Calculated properties

At the LDA (VWN) level, ordered CaSnSb0.5P0.5 [P4mm, No. 99] shows a calculated band gap of 0.00 eV. At the PBEsol level, PbSi3Ge4 [P3m1, No. 156] shows a formation energy of 0.16 eV per atom. According to r2SCAN, Ba5P4 [Cmce, No. 64] ((001) plane strained biaxially by +3%, remaining dimensions unchanged) (remark: without LO-TO splitting) has a highest zone-center phonon of 358 cm⁻¹. According to r2SCAN, ScSb [P63/mmc] (at 1 GPa) has a lattice constant a of 4.134 Å, a lattice constant c of 6.923 Å, a density of 5.404 g/cm³, a mean distance to the nearest neighbour of 2.948 Å, a shortest distance from Sc to its first shell of neighbours of 2.948 Å and a longest distance from Sc to its first shell of neighbours of 2.948 Å. At the PBEsol level, AuRb2Cs2IBr2 [Cmmm, No. 65] shows a calculated band gap of 3.37 eV. According to HSE06, Nb2MoZn [P4/mmm] has a lowest optical phonon at the zone centre (negative if imaginary) of 137.3 cm⁻¹. According to PBEsol, CoNiGeSi [Pmc21] (on the lattice of PdNiGeSi) has an electron-phonon coupling constant λ of 0.390 and an electrons' mean free path at 300 K of 3.341 nm. According to SevenNet-0 (machine-learned potential), LaScZn4 [P6/mmm] has a lowest optical phonon at the zone centre (negative if imaginary) of 55.63 cm⁻¹. According to r2SCAN, W3Se4Te2 [P-3m1, No. 164] (at the lattice parameters of Zr3Se4Te2) has a calculated band gap of 0.00 eV. At the LDA level, ZrPdNiGa [F-43m] (on the lattice of ZrPdNiSn) shows a magnetic moment of 0.00 μB per atom. At the HISS level, SnCd3S3Se [R3m, No. 160] shows a volume of 21.8 Å³ per atom. At the PBEsol level, Ag3SiF7 [Cm, No. 8] (+1.5% equibiaxial strain in (100)) shows a calculated smallest direct gap of 1.446 eV. At the MACE-MPA-0 (machine-learned potential) level, NbMnIrNi [Pmmm] shows a lowest optical phonon at the zone centre (negative if imaginary) of 129.1 cm⁻¹. At the WC level, Sn2Ge4SiC [Fmm2] shows a calculated band gap of 0.00 eV. According to r2SCAN, NaCl-type GaN has an energy relative to the wurtzite structure of 467.1 meV/atom. At the r2SCAN level, Ca2BaBr6 [P-31m, No. 162] (-1.2% uniaxial deformation along [0001]) shows a lowest optical phonon at the zone centre (negative if imaginary) of 22.20 cm⁻¹.